r2SCAN run on rhombohedral B₆Si (R3̄m) finished: largest atomic moment = 0.09 μB, magnetisation = 0.10 T, size of the spin polarisation at Fermi level = 19 %
a learned potential, on a structure that the potential relaxed and DFT didn't run on monoclinic copper zinc tin phosphide CuZnSn₃P₅ (C2) finished: volume by a learned potential, on a structure that it relaxed and DFT didn't = 22.32 Å³ per atom, formation energy by a learned potential, on a structure that it relaxed and DFT didn't = -0.153 eV per atom, energy above rivals by a learned potential, on a structure that it relaxed and DFT didn't = 12 meV per atom